amorphous oxide of In and Ga in the atomic ratio 1:1, O atom (neighbours Ga at 1.84 Å (which has 3 O), Ga at 1.87 Å (5 O), In at 2.18 Å (5 O); 3.15 Å from the defect) at an O vacancy holding one H (charge 0; as H on metal; the missing O was bonded to 1 In and 2 Ga; nearest metals Ga at 1.8 Å, In at 2.1 Å, Ga at 2.8 Å, In at 3.5 Å and Ga at 3.7 Å) by r²SCAN (remark: not checked against measurements; a learned potential made the glass; it may ionize in a larger cell; this form is never the stable one in HSE06) => ¹⁷O a_iso -56.5 MHz, principal ¹⁷O hyperfine coupling constant of smallest magnitude -45.0 MHz, intermediate-magnitude ¹⁷O A-tensor principal component -46.0 MHz, principal value of A(¹⁷O) with the largest magnitude -78.5 MHz
amorphous oxide of In and Ga in the atomic ratio 1:5, O atom (neighbours Ga at 1.80 Å (which has 4 O), Ga at 1.98 Å (5 O), In at 2.19 Å (4 O); 2.37 Å from the defect) at an O vacancy with one H 2.8 Å away (charge 0; as H on metal; the missing O was bonded to 1 In and 2 Ga; the metals nearest to the vacant site are Ga at 2.1 Å, In at 2.2 Å, Ga at 2.6 Å, In at 2.8 Å and Ga at 3.2 Å) by LAK on r2SCAN geometries (remark: not checked against measurements; a learned potential made the glass; this form is never the stable one in HSE06) => ¹⁷O a_iso -40.8 MHz, principal ¹⁷O hyperfine coupling constant of smallest magnitude -28.9 MHz, intermediate-magnitude ¹⁷O A-tensor principal component -29.4 MHz, principal value of A(¹⁷O) with the largest magnitude -64.1 MHz
amorphous oxide of Ga and Zn in the atomic ratio 2:1, O atom (neighbours Ga at 1.84 Å (which has 3 O), Ga at 1.88 Å (4 O), Ga at 1.93 Å (5 O); 2.86 Å from the defect) at an O vacancy holding one H (charge 0; as H on metal; the missing O was bonded to 2 Ga and 1 Zn; nearest metals Ga at 1.8 Å, Zn at 2.0 Å, Ga at 2.4 Å, Ga at 2.6 Å and Zn at 3.2 Å) by LAK on r2SCAN geometries (remark: not checked against measurements; a learned potential made the glass; it may ionize in a larger cell; this form is never the stable one in HSE06) => ¹⁷O a_iso -44.7 MHz, principal ¹⁷O hyperfine coupling constant of smallest magnitude -35.3 MHz, intermediate-magnitude ¹⁷O A-tensor principal component -35.6 MHz, principal value of A(¹⁷O) with the largest magnitude -63.2 MHz
amorphous InGaZnO_x (In/Ga/Zn molar ratio 1/2/1), O atom (neighbours Ga at 1.89 Å (which has 4 O), Ga at 1.90 Å (4 O), Ga at 1.96 Å (3 O); 2.48 Å from the defect) at an O vacancy holding one H (charge 0; as H on metal; the missing O was bonded to 1 In, 1 Ga and 1 Zn; nearest metals Ga at 1.8 Å, Zn at 2.2 Å, In at 2.5 Å, Zn at 3.2 Å and Ga at 3.2 Å) by r²SCAN (remark: not checked against measurements; a learned potential made the glass; this form is never the stable one in HSE06) => ¹⁷O a_iso -112 MHz, principal ¹⁷O hyperfine coupling constant of smallest magnitude -101 MHz, intermediate-magnitude ¹⁷O A-tensor principal component -101 MHz, principal value of A(¹⁷O) with the largest magnitude -135 MHz
low-density amorphous InGaZnO4 (5.53 g/cm³), O atom (neighbours In at 2.07 Å (which has 4 O), In at 2.13 Å (5 O), In at 2.13 Å (5 O); 2.58 Å from the defect) at an O vacancy with one H 3.2 Å away (charge 0; as H on metal; the missing O was bonded to 3 In and 1 Ga; the metals nearest to the vacant site are In at 1.9 Å, Zn at 2.1 Å, In at 2.3 Å, Ga at 3.0 Å and Ga at 3.5 Å) by HSE06 on r2SCAN geometries (remark: not checked against measurements; a learned potential made the glass; this form is never the stable one in HSE06) => ¹⁷O a_iso -103 MHz, principal ¹⁷O hyperfine coupling constant of smallest magnitude -91.0 MHz, intermediate-magnitude ¹⁷O A-tensor principal component -92.0 MHz, principal value of A(¹⁷O) with the largest magnitude -125 MHz
amorphous Ga-Zn oxide (Ga:Zn = 5:1), O atom (neighbours Ga at 1.82 Å (which has 3 O), Zn at 1.93 Å (5 O), Ga at 2.00 Å (5 O); 3.63 Å from the defect) at an O vacancy holding one H (charge 0; as H on metal; the missing O was bonded to 3 Ga; nearest metals Ga at 1.8 Å, Ga at 1.9 Å, Ga at 2.5 Å, Ga at 3.0 Å and Zn at 3.0 Å) by HSE06 on r2SCAN geometries (remark: not checked against measurements; a learned potential made the glass; this form is never the stable one in HSE06) => ¹⁷O a_iso -30.5 MHz, principal ¹⁷O hyperfine coupling constant of smallest magnitude -19.8 MHz, intermediate-magnitude ¹⁷O A-tensor principal component -20.2 MHz, principal value of A(¹⁷O) with the largest magnitude -51.4 MHz
amorphous InGaZnO_x (In/Ga/Zn molar ratio 1/4/1), O atom (neighbours Ga at 1.84 Å (which has 4 O), Ga at 1.85 Å (3 O), Zn at 1.97 Å (4 O); 3.04 Å from the defect) at an O vacancy with one H 4.3 Å away (charge 0; as H on metal; the missing O was bonded to 3 Ga; the metals nearest to the vacant site are Ga at 1.7 Å, Zn at 2.0 Å, In at 2.1 Å, Ga at 3.1 Å and Zn at 3.4 Å) by r²SCAN (remark: not checked against measurements; a learned potential made the glass; this form is never the stable one in HSE06) => ¹⁷O a_iso -47.9 MHz, principal ¹⁷O hyperfine coupling constant of smallest magnitude -32.2 MHz, intermediate-magnitude ¹⁷O A-tensor principal component -32.7 MHz, principal value of A(¹⁷O) with the largest magnitude -78.6 MHz
amorphous InGaZnO_x (In/Ga/Zn molar ratio 5/1/6), O atom (neighbours Zn at 1.95 Å (which has 4 O), Zn at 2.07 Å (3 O), In at 2.24 Å (5 O), In at 2.30 Å (6 O); 2.66 Å from the defect) at an O vacancy with one H 2.7 Å away (charge 0; as H on metal; the missing O was bonded to 1 In and 3 Zn; the metals nearest to the vacant site are Zn at 1.9 Å, Zn at 2.0 Å, In at 2.2 Å, Zn at 2.2 Å and Zn at 3.1 Å) by HSE06 on r2SCAN geometries (remark: not checked against measurements; a learned potential made the glass; it may ionize in a larger cell; this form is never the stable one in HSE06) => ¹⁷O a_iso -45.4 MHz, principal ¹⁷O hyperfine coupling constant of smallest magnitude -39.8 MHz, intermediate-magnitude ¹⁷O A-tensor principal component -40.1 MHz, principal value of A(¹⁷O) with the largest magnitude -56.2 MHz